[r2SCAN+D3(BJ)] BiScSb2Te6 (space group R3m), lead substituting for bismuth, substituted fraction x = 1/4: length of lattice vector a = 4.249 angstrom, length of lattice vector c = 61.87 angstrom, average nearest-neighbor distance at the 6-coordinate dopant site = 3.196 angstrom, lattice volume change on a per-atom basis = -1.089 %